MACE-MPA-0 (machine-learned potential) gives a 2D form of vanadium disulfide (VS₂) (P3̄m1, no. 164) (1L nanosheet) (remark: doubtful: it includes the strain energy of another functional's geometry) a formation energy of -0.85 eV per atom.
MACE-MPA-0 (machine-learned potential) gives HfSnGe4Si2O16 (C2/m) a formation energy of -2.20 eV per atom.
r2SCAN+rVV10 predicts that FeAsS (P21/c) (remark: doubtful: it includes the strain energy of another functional's geometry) has a formation energy of -0.44 eV per atom.
PBE+D3(BJ) gives a 2D form of SSeZr (P6₃mc, no. 186) (1L nanosheet) a formation energy of -1.26 eV per atom.
PBE+rVV10L predicts that a sheet of SnO2 (P-3m1) (1 layer) (remark: doubtful: it includes the strain energy of another functional's geometry) has a formation energy of -1.57 eV per atom.
PBE+D3(BJ) predicts that ordered InAl₀.₅Ga₀.₅O₃ (Cm, no. 8) (remark: doubtful: it includes the strain energy of another functional's geometry) has a formation energy of -1.89 eV per atom.
PBEsol gives PbFCl-type BaClF a formation energy of -3.31 eV per atom.
r2SCAN+D3(BJ) predicts that O₄Sn₃Zn (Pmm2, no. 25) has a formation energy of -1.36 eV per atom.
PBE predicts that Cd₂MgO₆Zn₃ (Cm, no. 8) has a formation energy of -1.45 eV per atom.
SevenNet-l3i5 (machine-learned potential) gives ordered Mo₀.₇₅W₀.₂₅Si₂ (Immm, no. 71) a formation energy of -0.48 eV per atom.
optB88-vdW predicts that Al₂BiO₆Ti (R3, no. 146) (remark: doubtful: it includes the strain energy of another functional's geometry) has a formation energy of -2.73 eV per atom.
MACE-MPA-0+D3(BJ) (machine-learned potential) gives Cd2SeTe (R3m) a formation energy of -0.45 eV per atom.
PET-MAD-S 1.6 (machine-learned potential) gives MoNTa (P4/nmm, no. 129) a formation energy of -0.89 eV per atom.
LDA predicts that ordered MnSi₀.₅Ge₀.₅ (P2₁, no. 4) (remark: doubtful: it includes the strain energy of another functional's geometry) has a formation energy of -0.32 eV per atom.
SCAN gives LiAg2 (P-3m1) a formation energy of -0.12 eV per atom.
rev-vdW-DF2 predicts that Pt₂S₂Se₄Sn (C2, no. 5) has a formation energy of -0.42 eV per atom.